DFT results

Within r2SCAN, Mg16IrAl12 (space group Cm, No. 8) is found to have an Ir 5d partial density of states at the Fermi level per eV per Ir atom of 0.46 and an Al 3p partial density of states at the Fermi level per eV per Al atom of 0.31.

Sr2PtAuGa4 (space group Amm2, No. 38) was studied in r2SCAN, where its E_f equals -0.69 eV per atom.

Within r²SCAN+rVV10, NdAuSb2 (space group P4/nmm) is found to have a spectral position of the reflectivity minimum of 670 nm and a reflectivity at the dip wavelength of 52 %.

Ba3NiRu2O9 (space group P-3m1) was studied in r²SCAN+U, where its shortest Ru–O distance equals 1.92 Å, its shortest Ni–O distance equals 2.09 Å and its shortest Ba–O distance equals 2.83 Å.

MnRhAs2 (space group P-3m1, No. 164) was studied in r2SCAN, where its avg. Bader vol. (Mn) equals 11.6 Å³, its avg. Bader vol. (Rh) equals 16.2 Å³ and its avg. Bader vol. (As) equals 20.2 Å³.

Within r2SCAN, YAuZn3 (space group Cmcm, No. 63) is found to have an elastic constant C44 of 37.0 GPa, an elastic constant C55 of 2.0 GPa and an elastic constant C66 of 37.6 GPa.

ScMnPt2 (space group Pmmm, No. 47) was studied in r2SCAN, where its EFG tensor eigenvalue V_zz for Sc equals 1.14 ×10²¹ V/m², its EFG asymmetry parameter η at the Sc site equals 0.99, its magnitude of the Sc quadrupole coupling constant equals 6.07 MHz, its highest zero-field quadrupole resonance frequency of the Sc nuclei equals 1.16 MHz, its EFG tensor eigenvalue V_zz for Mn equals 1.59 ×10²¹ V/m² and its EFG asymmetry parameter η at the Mn site equals 0.53.

Sr6Sn2O (space group P21/c, No. 14) was studied in r2SCAN, where its EFG tensor eigenvalue V_zz for Sn equals -3.24 ×10²¹ V/m², its EFG asymmetry parameter η at the Sn site equals 0.84, its EFG tensor eigenvalue V_zz for O equals -0.103 ×10²¹ V/m², its EFG asymmetry parameter η at the O site equals 0.85, its magnitude of the O quadrupole coupling constant equals 0.064 MHz and its highest zero-field quadrupole resonance frequency of the O nuclei equals 0.017 MHz.

BaAg2SnSe4 (space group Ama2, No. 40) was studied in r²SCAN+rVV10, where its formation energy relative to the convex hull equals 12 meV/atom, its atomization energy per atom equals 3.71 eV per atom, its volumetric mass density equals 5.72 g/cm3 and its E_form (SOC) equals -0.849 eV per atom. Experiment gives BaAg2SnSe4 (orthorhombic, I222) a density of 5.941 g/cm³ (X-ray density).

CrPaSi2O8 (space group I-4m2) was studied in HSE06, where its calculated direct gap E_g^dir equals 3.09 eV and its calculated band gap with SOC equals 3.00 eV.

Within HSE06, Ca4O3(OH)2 (space group P-3m1) is found to have a calculated direct gap E_g^dir of 5.97 eV and a calculated band gap with SOC of 5.78 eV.

Ti2TaNbC4 (space group P2/m) was studied in r2SCAN, where its mean imaginary dielectric constant ε₂ due to interband transitions at wavelengths of 800 to 2500 nm equals 8.4.